{"compound": "diamond-cubic germanium", "space_group": "Fd-3m", "system": "(Sb(Ge)–V(Ge)) defect complex, at the measured lattice, charge -1, spin 1, about C3v symmetry, nucleus: Ge with 4 Ge at 2.45 to 2.50 Å, 2.5 Å from the atom with the most spin, mean of 6 alike", "method": "DD-PBE0 on HSE06 geometries", "remark": "the ground state is unsure; probably depends on the cell's size; the isotropic part lacks core polarization", "isotropic ⁷³Ge hyperfine coupling a [MHz]": -5.57, "axial ⁷³Ge hyperfine coupling b (A∥ = a + 2b) [MHz]": -1.29}
{"compound": "α-quartz germanium(IV) oxide", "system": "(V(Ge)–V(O)) defect complex, charge +1, spin 1/2, about C1 symmetry, nucleus: Ge with 4 O at 1.74 to 1.77 Å, 1.77 Å from the atom with the most spin", "method": "PBEsol on HSE06 geometries", "remark": "the isotropic part lacks core polarization", "isotropic ⁷³Ge hyperfine coupling a [MHz]": 26.5, "axial ⁷³Ge hyperfine coupling b (A∥ = a + 2b) [MHz]": -0.55}